DFT results

| Compound | Space group | Method | Remark | Result |
|---|---|---|---|---|
| CaAgCu4 | F-43m | DFT (PBEsol) | - | compression modulus 105 GPa |
| BaIn2AgZn | I4mm | HSE06 hybrid DFT | without LO-TO splitting | ω_max(Γ) 143 cm⁻¹ |